DFT results

crystal; case; theory; remark; result
CH3CHNC(CH3)NC(CH2)CH3* -> CH3C(CH2)NC(CH3)NCCH3* + H* on δ-Ni2Si(100) with Ni termination, in the b < a < c setting; -; RPBE//rev-vdW-DF2; not checked against measurements; reaction energy (each species adsorbed separately) 0.37 eV
amorphous Si3N4 with 4.3 NH2 and 4.3 NH per nm²; reaction NH2* + nPrCOOH → C4H7O2* + NH3 (nPrCOOH = butanoic acid), 1.16 nm² cell; HSE06-D3(BJ)//r2SCAN+rVV10; "not checked against measurements; its edge-sharing tetrahedra may be unusually reactive; one patch of a glass that a learned potential made; the slab has a lower form"; "reaction energy (from the separated reactants to the adsorbed products) -1.00 eV; reaction energy (from the separated reactants to the separated products) -0.77 eV; desorption energy of the gaseous product 0.23 eV"
H-covered Si0.25Ge0.75(001), 2×1 reconstructed; reaction H* + H* → H2(g) (recombinative desorption) at neighbouring atoms of two dimers in one row (Si-H and Si-H), 2.51 nm² cell; r2SCAN+rVV10; "not checked against measurements; one random arrangement of the alloy"; "reaction energy (to the separated products) 2.33 eV; reaction energy (to the adsorbed products, before desorption) 2.29 eV; desorption energy of the gaseous product 0.04 eV"
surface reaction CH3CHCH2_ads → CH2CHCH2_ads + H_ads on CoSi(100), Co/Si termination; -; r2SCAN+rVV10//rev-vdW-DF2; "not checked against measurements; the slab's lower magnetic state isn't used"; reaction energy (each species adsorbed separately) 0.04 eV
reaction CHNH* → CH* + NH* on Ru/Si-terminated CsCl-type RuSi(110); -; optB88-vdW//rev-vdW-DF2; not checked against measurements; reaction energy (each species adsorbed separately) -0.11 eV
surface reaction CH2NH2_ads → CH2NH_ads + H_ads on NiSi(111), Ni/Si termination; -; rev-vdW-DF2; not checked against measurements; reaction energy (each species adsorbed separately) -0.59 eV
Al(C2H5)3I* + TaI4* → Al(C2H5)2I* + Ta(C2H5)I4* step on the (110) surface of Al3Ta with Al termination; -; r2SCAN+rVV10//rev-vdW-DF2; this method puts whole depositions too far uphill; reaction energy (each species adsorbed separately) 0.28 eV
elementary step NH3* → NH2* + H* on NH-covered Ru(0001) with 5.9 preadsorbed NH per nm²; 1.02 nm² cell; RPBE//rev-vdW-DF2; "not checked against measurements; the layer rearranges into a lower form than its reference"; reaction energy (each species adsorbed separately) -0.14 eV
formation of MoOCl3* and NH2* from MoO(NH2)Cl3* on the Mo/N-terminated (001) facet of β-phase Mo2N; -; RPBE//rev-vdW-DF2; this method puts whole depositions too far uphill; reaction energy (each species adsorbed separately) 0.01 eV
the reaction SiH3N(CH3)2* → SiH2N(CH3)2* + H* on Si-terminated Mo3Si(110); -; optB88-vdW//rev-vdW-DF2; not checked against measurements; reaction energy (each species adsorbed separately) 0.26 eV
clean Mo(110) surface; "reaction [C4H9S]* + Ru(tmm)(CO)3 → [C4H9S]Ru(tmm)(CO)2* + CO (Ru(tmm)(CO)3 = tricarbonyl(trimethylenemethane)ruthenium) at a full inhibitor layer of butanethiol (bound by BuSH → C4H9S* + ½ H2; 5.9 per nm²), less one molecule per cell,, 1.54 nm² cell"; r2SCAN+rVV10; "not checked against measurements; the separated products may be too high"; reaction energy (from the separated reactants to the separated products) 0.97 eV
hydrogenated silicon nitride glass (SiN:H, H atomic fraction 20%) represented by Si44N62H26; reaction Si-N + NH3 → Si-NH2 + H-N of one molecule with one Si-N bond, mean over 3 typical bonds; r2SCAN+rVV10; "this method missed its lab check on reaction energies; the glass is a bond-switching model; at some sites the attacked bond doesn't fully break"; reaction energy (from the free gas and the empty glass, negative if favourable) 2.38 eV
surface reaction COH_ads → CO_ads + H_ads on CoAl(110), Al/Co termination; -; RPBE//rev-vdW-DF2; not checked against measurements; reaction energy (each species adsorbed separately) -1.35 eV
CH3CCHCCH3* dissociation into CH3CCH* and CH3C* on the Al/Ni-terminated NiAl(110) surface; -; r2SCAN+rVV10//rev-vdW-DF2; not checked against measurements; reaction energy (each species adsorbed separately) -0.28 eV
OH-covered Cu2O(100) (5.6 bridging OH per nm²), a model for native Cu oxide; reaction O-H* + SiMe2(NMe2)2 → O-SiMe2(NMe2)* + HNMe2 (SiMe2(NMe2)2 = bis(dimethylamino)dimethylsilane), 1.43 nm² cell; rev-vdW-DF2//r2SCAN+rVV10; not checked against measurements; "reaction energy (from the separated reactants to the adsorbed products) -1.37 eV; reaction energy (from the separated reactants to the separated products) -1.00 eV; desorption energy of the gaseous product 0.37 eV"
CH3CH2CH2C* → CH3CH2CHC* + H* on the Al-terminated RuAl(100) surface; -; optB88-vdW//rev-vdW-DF2; not checked against measurements; reaction energy (each species adsorbed separately) 0.05 eV
formation of Mo(CO)2* and CO* from Mo(CO)3* on (10-11)-oriented hexagonal MoSi2 with a terminating Si layer; -; r2SCAN+rVV10//rev-vdW-DF2; "this method puts whole depositions too far uphill; the surface itself rearranges"; reaction energy (each species adsorbed separately) 0.45 eV
hydrogen transfer step MeC(NiPr)2* + CH3OH* → MeC(NiPr)(NHiPr)* + CH3O* on Co(0001); HiPr-amd: N,N'-diisopropylacetamidine, iPr-amd: N,N'-diisopropylacetamidinate; optB88-vdW//rev-vdW-DF2; not checked against measurements; reaction energy (each species adsorbed separately) -0.40 eV
SiF3CH3* → SiF2CH3* + F* on the Si-terminated NiSi2(111) surface; -; r2SCAN+rVV10//rev-vdW-DF2; not checked against measurements; reaction energy (each species adsorbed separately) -0.51 eV
elementary step SiH2F2* → SiHF2* + H* on the Si-terminated (011) surface of PtSi (axes b < a < c); -; rev-vdW-DF2; not checked against measurements; reaction energy (each species adsorbed separately) -1.23 eV
hydrogenated amorphous carbon (a-C:H) with 36% H (modelled as C96H54); reaction C=C + H2O → C(OH)-CH of one molecule with one C=C bond, at one 1.35 Å bond picked for a low transition state, with the attacked C bonded to 3 C, and the double bond's other C to 3 C at angles of 109° and 115° to the bond; r2SCAN on r2SCAN+rVV10 geometries; "the same calculation in r2SCAN+rVV10 missed its lab check on reaction energies; the glass is a bond-switching model"; reaction energy (from the free gas and the empty glass, negative if favourable) 0.35 eV
otherwise hydrogen-terminated Si(110) surface; reaction InCl3(g) → InCl2* + Cl* (dissociative adsorption) at two bonded surface atoms (bare Si and bare Si), 1.25 nm² cell; RPBE//r2SCAN+rVV10; not checked against measurements; reaction energy (from the separated reactants to the product) -2.02 eV
cyclo[C(CCH)CCHCHCH]* + O* → cyclo[C(CCH)CCCHCH]* + OH* on Ir(211); -; r2SCAN+rVV10//rev-vdW-DF2; not checked against measurements; reaction energy (each species adsorbed separately) 0.94 eV
reaction cyclo[C(CH3)CH2CH2CHCH]* → MeCpH* + H* on Rh(111); MeCpH: 1-methylcyclopentadiene; rev-vdW-DF2; not checked against measurements; reaction energy (each species adsorbed separately) -0.43 eV
amorphous WO3 with 4.1 OH per nm² (a model of tungsten's native oxide); reaction O-H* + HfCp2Me2 → O-Hf(C5H5)Me2* + CpH (HfCp2Me2 = bis(cyclopentadienyl)dimethylhafnium), 1.46 nm² cell; HSE06-D3(BJ)//r2SCAN+rVV10; "not checked against measurements; one patch of a glass that a learned potential made"; reaction energy (from the separated reactants to the separated products) -0.84 eV
Ge(100)-p(2×2) with tilted dimers and no adsorbates; "reaction Hf(NMe2)3* → Hf(NMe2)2* + NMe2* (further dissociation; following Hf(NMe2)4 → Hf(NMe2)3* + NMe2*; the grafted Hf is bonded to three Ge of the surface), 1.28 nm² cell"; rev-vdW-DF2//r2SCAN+rVV10; not checked against measurements; "reaction energy 2.00 eV; reaction energy (to the product, at the best site found) 1.23 eV"
AlHI* → AlH* + I* on the Al-terminated Al3Ti(110) surface; -; rev-vdW-DF2; this method puts whole depositions too far uphill; reaction energy (each species adsorbed separately) 0.16 eV
*Al(C2H5)3Cl + *Ir(CO)3 → *Al(C2H5)2Cl + *Ir(C2H5)(CO)3 on the mixed Al/Ir-terminated IrAl(110) surface; -; r2SCAN+rVV10//rev-vdW-DF2; "this method puts whole depositions too far uphill; a bond is so stretched that an adsorbate may be little more than its pieces"; reaction energy (each species adsorbed separately) -0.77 eV
amorphous Al2O3 film surface with an areal OH density of 7.2/nm²; reaction OH* + AcOH → OAc* + H2O (AcOH = acetic acid), 1.11 nm² cell; r2SCAN+rVV10; "not checked against measurements; one patch of a glass that a learned potential made; the slab has a lower form"; reaction energy (from the separated reactants to the adsorbed products) -1.02 eV
AlI2* + CuI* -> AlI3* + Cu* on Al-terminated θ-CuAl2 (001); -; RPBE//rev-vdW-DF2; "this method puts whole depositions too far uphill; the surface itself rearranges"; reaction energy (each species adsorbed separately) 0.35 eV
α-cristobalite SiO2(101) terminated by 4.9 non-geminal single silanol groups per nm²; "reaction La-O-H* + HfCl4 → La-O-HfCl3* + HCl (next cycle's ligand exchange; following O-H* + LaCp3 → O-La(C5H5)2* + CpH and then O-La(C5H5)2* + H2O → O-La(C5H5)(OH)* + CpH and then O-La(C5H5)(OH)* + H2O → O-La(OH)2* + CpH; the grafted La is bonded to two O and two OH of the surface), 1.63 nm² cell"; ωB97M-V//r2SCAN+rVV10; "not checked against measurements; other bonds change too; the reference surface relaxed to a lower form"; "reaction energy (from the separated reactants to the separated products) -0.26 eV; reaction energy (from the separated reactants to the adsorbed products, before desorption) -0.67 eV; desorption energy of the gaseous product 0.41 eV"
amorphous TiO2 with 4.1 OH per nm²; "reaction [C4H9S]* + Ru(EtCp)2 → EtCp* + [C4H9S]Ru(EtCp) (Ru(EtCp)2 = bis(ethylcyclopentadienyl)ruthenium) at a full inhibitor layer of butanethiol (bound by BuSH + OH* → C4H9S* + H2O; 2.7 per nm²), less one molecule per cell,, 1.46 nm² cell"; r2SCAN+rVV10; "not checked against measurements; one patch of a glass that a learned potential made"; reaction energy (from the separated reactants to the separated products) 1.50 eV